HSE06-D3(BJ)//r2SCAN+rVV10 with a CCSD(T) cluster correction run on F-terminated Si(100)-(2×1) (one F per dimer atom), etch step (*Si)2SiF2 + HCl(g) → (*Si)SiClF2 + *SiH (HCl breaking the Si-Si back bond; once the site has reacted with 1 F2), 1.18 nm² surface cell (remark: not checked against measurements) finished: adsorption energy before reaction (negative if bound) = -0.18 eV, reaction energy (from the separated reactants to the product) = -0.75 eV